Formula; Case; Method; Remark; Result
BHOC(CF3)(CHC(CF3)(O))* → hfac* + BH* on Ru(0001); hfac: hexafluoroacetylacetonate; rev-vdW-DF2; this method missed its lab check; forward activation barrier from the adsorbed reactant 1.13 eV
a-Si3N4 surface bearing 4.3 NH2 groups and 4.3 NH groups per nm²; benzotriazole adsorbed, surface cell area 1.16 nm²; rev-vdW-DF2//r²SCAN+rVV10; "not checked against measurements; one patch of a glass that a learned potential made; the slab has a lower form"; molecular ΔE_ads (negative for binding) -1.03 eV
N2H4/a-SiO2 with 4.1 surface Si-CH3 groups per nm²; undissociated, 0.69 molecules/nm²; r²SCAN+rVV10; one small patch, and a learned potential made the glass; "Bader charge on the adsorbate (net, positive for electron loss) 0.01 e; vacuum level shift ΔE_vac due to adsorption 0.29 eV"
amorphous ternary oxide containing gallium and zinc in a mole ratio of 2 to 1; O atom (bonded to 3 Ga at 1.86 to 1.94 Å), melt-quench model no. 2, without defects; r²SCAN; "such values missed their lab check; a learned potential made the glass"; "¹⁷O C_Q 6.08 MHz; asymmetry parameter η of the electric field gradient tensor 0.32"
the gas-phase dissociation Mo(NMe2)3 → Mo(NMe2)2 + NMe2; -; PBE0-D3(BJ)//ωB97X-D3(BJ); not checked against measurements; energy required to break the bond at T = 0 K 3.07 eV
SiBr4 adsorbed on Si-terminated HfSi(210) (axes b < c < a); -; rev-vdW-DF2; this method missed its lab check on binding energies; "free energy of adsorption with harmonic vibrational contributions at 200 °C and 10 Pa 0.35 eV; free energy of adsorption with harmonic vibrational contributions at 300 °C and 10 Pa 0.60 eV; free energy of adsorption with harmonic vibrational contributions at 400 °C and 10 Pa 0.84 eV"
product adduct in the gas-phase ligand-exchange reaction of MoCl4 with SiH2I2 to give MoCl3I and SiH2ClI; multiplicity = 3; ωB97X-D3(BJ); -; "Si-Cl internuclear distance for the bond formed in going from reactants to products 2.09 Å; Si-Cl MBO (bond formed on reaction) 0.97"
amorphous In-Zn oxide (In:Zn = 1:3); "Zn atom (bonded to 5 O; to 4 O without the defect; 2.54 Å from the defect) at interstitial H (charge +1; as a hydroxyl; nearest metals Zn at 2.5 Å, Zn at 2.5 Å, Zn at 2.6 Å, Zn at 2.6 Å and Zn at 2.6 Å)"; LAK on r²SCAN geometries; "such values missed their lab check; a learned potential made the glass; includes a lasting rearrangement of the glass"; ⁶⁷Zn NQCC (C_Q) 11.9 MHz